{"compound": "α-cristobalite SiO2(101) with 4.9 Q³ silanols/nm²", "system": "C atom (in C6H14O3V; bonded to H, O and 2 C; one of 2 alike) of the adsorbed product of the step O-H* + VO(OiPr)3 → O-VO(OiPr)2* + iPrOH, coverage 0.61 per nm²", "method": "HSE06 ΔSCF on r²SCAN+rVV10 geometries", "remark": "its lab check passed, but had no case like this; the product may have lower forms", "C 1s XPS binding energy referred to the vacuum level of the surface before adsorption and calibrated to a single measured peak [eV]": 292.26}